Calculated properties

Task: estimate the r2SCAN+D3(BJ) result for N-site P (P$_{\mathrm{N}}$) (site 6 of 6) in trigonal In$_2$Ga$_3$AlN$_6$ (P3m1, No. 156) (1 in every 24 substituted) (remark: doubtful: it includes the strain energy of another functional's geometry).
Answer: substitution energy 1.94 eV

Task: estimate the PET-MAD-S 1.6 (machine-learned potential) result for Te-site Se (Se$_{\mathrm{Te}}$) in rock-salt SnTe (1 in every 16 substituted).
Answer: substitution energy -0.21 eV

Task: estimate the DFT (PBE) result for the (010) surface of FeB-type LaSi (Pnma) (6.0 Å film).
Answer: surface energy 0.91 J/m2

Task: estimate the optB88-vdW result for a 2D sheet of tetragonal Ti$_2$CO$_2$ (I$\bar{4}$m2, No. 119) (N = 3 layers).
Answer: electron band mass 0.47 m_e

Task: estimate the DFT (PBE) result for orthorhombic YAlIn$_2$N$_4$ (Cmmm, No. 65).
Answer: calculated electronic band gap 0.32 eV

Task: estimate the HSE06@PBE result for orthorhombic SrB$_4$S$_7$ (Pmn2$_1$, No. 31).
Answer: calculated max. energy gap near E$_F$ 3.780 eV and calculated E$_{LUMO}$ − E$_{HOMO}$ 3.780 eV

Q: What does TPSS give for O-site N (N$_{\mathrm{O}}$) in alpha-Rh$_2$O$_3$ (16.7% N substitution)?
A: The calculated max. energy gap near E$_F$ is 0.514 eV and the calculated E$_{LUMO}$ − E$_{HOMO}$ is 0.000 eV.
In experiments on undoped Rh2O3 (I, R-3c), the band gap is 1.4 eV.

Task: estimate the DFT (PBEsol) result for the (100) surface of TaW (Cmmm) (11.2 Å film).
Answer: surface energy 3.80 J/m2

Task: estimate the DFT (PBE) result for Si4GeC3 (P3m1).
Answer: ΔH$_f$ 0.05 eV/atom

Q: What does DFT (PBE) give for the (11$\bar{2}$0) face of hexagonal TiCu (P$\bar{6}$m2, No. 187) (slab thickness = 8.1 Å)?
A: The average DOS within approximately ±0.2 eV of the Fermi level is 1.228 states/eV per atom.

Task: estimate the DFT (PBE) result for the (10$\bar{1}$0) face of hexagonal MnBi (P6$_3$/mmc, No. 194) (slab thickness = 3.7 Å).
Answer: electron work function 4.11 eV

Q: What does DFT (PBEsol) give for the (110) surface of Cs2NiO2 (I4/mmm) (12.3 Å film)?
A: The surface energy is 0.15 J/m2.

Q: What does DFT (PBE) give for the (001) face of orthorhombic Ta$_2$NbC$_3$ (Immm, No. 71) (slab thickness = 14.3 Å)?
A: The mean nearest-neighbour distance is 2.190 Å, the slab thickness d between the centres of the outermost atoms is 12.72 Å and the closest atom–atom distance is 2.095 Å.

Q: What does DFT (PBE) give for the (10$\bar{1}$0) face of hexagonal MoC (P6$_3$/mmc, No. 194) (slab thickness = 5.0 Å)?
A: The average DOS within approximately ±0.2 eV of the Fermi level is 0.735 states/eV per atom.

Q: What does DFT (PBE) give for hexagonal LiMnF$_3$ (P6$_3$22, No. 182) (remark: not the ground state)?
A: The unit-cell edge length a is 5.179 Å and the lattice constant c is 4.845 Å.

Q: What does PBE0 give for S-site P (P$_{\mathrm{S}}$) (next to 1 Zn) in cubic Y$_4$MgZnS$_8$ (F$\bar{4}$3m, No. 216) (6.25% P substitution) (remark: doubtful)?
A: The calculated max. energy gap near E$_F$ is 0.847 eV and the calculated E$_{LUMO}$ − E$_{HOMO}$ is 0.000 eV.

Q: What does DFT-LDA give for neutral antisite Si on the Sn sublattice (Si$_{\mathrm{Sn}}$) (site 1 of 2) in trigonal SnSi$_2$Ge$_3$ (P3m1, No. 156) (supercell of 36 atoms)?
A: The calculated E$_{LUMO}$ − E$_{HOMO}$ is 0.000 eV.

Q: What does r2SCAN+rVV10 give for monoclinic NiPtGeSi (Pm, No. 6)?
A: The average DOS within approximately ±0.4 eV of the Fermi level is 0.307 states/eV per atom.

Q: What does DFT-LDA give for Nb-site Zr (Zr$_{\mathrm{Nb}}$) in trigonal VTaNbC$_3$ (P3m1, No. 156) (1 in every 4 substituted) (remark: doubtful: the cells may differ in a second way, such as a distortion that only some of them made, so their differences needn't come from the stated change)?
A: The average DOS within approximately ±0.4 eV of the Fermi level is 0.369 states/eV per atom.

Q: What does WC give for the (001) surface of rock-salt TiN (Fm-3m) (6.3 Å film) (remark: doubtful: it includes the strain energy of another functional's geometry)?
A: The surface energy is 1.48 J/m2.

Task: estimate the r2SCAN meta-GGA result for L12 LaPb3 (Pm-3m).
Answer: B$_0$ 52 GPa

Task: estimate the DFT (PBE) result for a neutral Li interstitial in Ga4C (R-3m) (30-atom cell).
Answer: average DOS within approximately ±0.4 eV of the Fermi level 0.241 states/eV per atom

Q: What does DFT (PBEsol) give for Nb-site Sn (Sn$_{\mathrm{Nb}}$) in monoclinic InNbO$_4$ (1 in every 4 substituted)?
A: The total spin moment per cell is 1 Bohr magnetons and the max. atomic spin moment m$_s$ is 0.164 Bohr magnetons.

Task: estimate the PET-OMat-S (machine-learned potential) result for the (110) face of orthorhombic FeCoPt$_2$ (Pmmm, No. 47) (slab thickness = 4.4 Å).
Answer: surface energy 1.64 J/m2

Task: estimate the PET-OMat-S+D3(BJ) (machine-learned potential) result for monoclinic Cs$_2$Ge$_2$I$_3$Br$_3$ (Cm, No. 8).
Answer: B$_0$ 14 GPa

Q: What does DFT (PBE) give for orthorhombic HfTiSi$_2$ (Pmc2$_1$, No. 26)?
A: The unit-cell edge length a is 3.719 Å, the cell parameter along the b axis is 5.143 Å, the lattice constant c is 6.748 Å, the mass per unit volume is 7.269 g/cc, the mean nearest-neighbour distance is 2.538 Å and the closest atom–atom distance is 2.433 Å.

Task: estimate the PBE+D3(BJ) result for a 2D sheet of orthorhombic ZrTe$_5$ (Cmcm, No. 63) (N = 2 layers).
Answer: CBM depth below vacuum 4.36 eV

Task: estimate the DFT-LDA result for cubic MnFe (Pm$\bar{3}$m, No. 221).
Answer: net spin moment 1.47 μB/atom

Q: What does vdW-DF-cx give for the (100) surface of TaPO5 (P4/nmm) (6.5 Å film)?
A: The calculated direct band gap is 3.106 eV.

Task: estimate the PET-OMat-S (machine-learned potential) result for Ni-site Cu (Cu$_{\mathrm{Ni}}$) in monoclinic CoNiB$_2$ (C2/m, No. 12) (1 in every 6 substituted).
Answer: substitution energy 1.24 eV

Q: What does DFT (PBEsol) give for trigonal In$_2$AlSb$_3$ (P3m1, No. 156)?
A: The unit-cell edge length a is 4.526 Å and the lattice constant c is 11.08 Å.

Q: What does DFT-LDA give for the (100) face of ThCr2Si2-type BaPd$_2$As$_2$ (slab thickness = 4.5 Å)?
A: The average DOS within approximately ±0.2 eV of the Fermi level is 0.538 states/eV per atom.